DFT results

NTi [Fm-3m], cleavage fracture on a (100) plane decorated with Al_Ti substitutional defects, 2.79 Al per nm² or 1 per 4 primitive cells of the plane, neutral cell, cut between atomic planes 2.12 Å apart, with Ti and N outermost on both sides; PBEsol on rescaled r²SCAN geometries (remark: not checked against measurements); change in relaxed cleavage energy per aluminum atom (energy of segregation from the crystal to the cleaved surface, negative means embrittlement): 0.16 eV; relative change in relaxed W_sep vs. the pure crystal: 2.4 %; Griffith work of fracture after relaxation (both fracture surfaces together): 3.05 J/m2